Calculated properties

Compound  Case  Method  Remark  Encounter complex energy relative to the infinitely separated molecule and glass [eV]
porous organosilicate glass (SiCOH) with two methyl groups to three Si (modelled as Si27C18O45H54)  reaction Si-CH3 + HF → Si-F + CH4 of one molecule with one Si-CH3 bond, at one 1.84 Å bond picked as typical, with the attacked Si bonded to 3 O and 1 C, and the leaving C to 3 H and 1 Si at angles of 110°, 111° and 112° to the bond  r2SCAN on r2SCAN+rVV10 geometries  not checked against measurements; the glass is a bond-switching model  -0.41
Si$_{36}$N$_{22}$C$_{28}$H$_{54}$ model of a-SiCN:H at 39 at% H  reaction Si-CH3 + H2 → Si-H + CH4 of one molecule with one Si-CH3 bond, one bond chosen for a low TS, 1.87 Å long, coordination 2 N + 2 C at the attacked Si and 3 H + 1 Si at the leaving C, angles to the bond at that C 109°, 110°, 114°  r2SCAN on r2SCAN+rVV10 geometries  not checked against measurements; the glass is a bond-switching model  0.00
densified glassy SiO$_2$  reaction Si-O + HF → Si-F + H-O of one molecule with one Si-O bond, site selected for a low-lying product state, Si–O distance 1.64 Å, first shell of 4 O for the attacked Si and 2 Si for the leaving O, Si–O–Si = 123°  r2SCAN on r2SCAN+rVV10 geometries  not checked against measurements; the glass is a bond-switching model  0.20
hydrogenated amorphous silicon carbide (SiC:H) with 42% H (modelled as Si40C44H60)  reaction Si-Si + H2O → Si-OH + H-Si of one molecule with one Si-Si bond, at one 2.41 Å bond picked as typical, with the attacked Si bonded to 3 C and 1 Si, and the leaving Si to 3 C and 1 Si at angles of 100°, 104° and 118° to the bond  PBE0-D3(BJ) on r2SCAN+rVV10 geometries  not checked against measurements; the glass is a bond-switching model  -0.03